Task: estimate the vdW-DF2 result for IrB (P6₃/mmc).
Answer: density of states within about 0.4 eV of the Fermi level 0.150 states/eV per atom

Task: estimate the r2SCAN+rVV10 result for Cu replacing Ni (Cu_Ni) in AlNi₂V (Fm-3m) (1 of 16 replaced).
Answer: density of states within about 0.4 eV of the Fermi level 0.881 states/eV per atom

Task: estimate the revTPSS result for Ca replacing Cr (Ca_Cr) (12-fold site) in Cr₂₃C₆ (Fm-3m) (1 of 23 replaced).
Answer: density of states within about 0.4 eV of the Fermi level 0.823 states/eV per atom

Task: estimate the HSE06 hybrid DFT result for BiPd₄P (Cm).
Answer: density of states within about 0.4 eV of the Fermi level 0.271 states/eV per atom

Q: What does r2SCAN-L give for Ga on a lattice site (Ga_Al) in hexagonal close-packed Al (1 of 48 replaced)?
A: The density of states within about 0.4 eV of the Fermi level is 0.432 states/eV per atom.

Q: What does vdW-DF2 give for Ga replacing Co (Ga_Co) in CoIr₉Ru₂ (P4/mmm) (1 of 4 replaced)?
A: The density of states within about 0.4 eV of the Fermi level is 0.950 states/eV per atom and the spin polarisation near the Fermi level is 0.63 %.

Task: estimate the HSE06 hybrid DFT result for La₃NTeSe (P2₁/m).
Answer: density of states within about 0.4 eV of the Fermi level 0.360 states/eV per atom

Q: What does DFT (PBEsol) give for Ba9Bi2AsO3 (P-3m1)?
A: The density of states within about 0.4 eV of the Fermi level is 0.509 states/eV per atom and the energy of mixing from Ba3BiO and Ba3AsO in the Pm-3m structure is 3.534 meV/atom.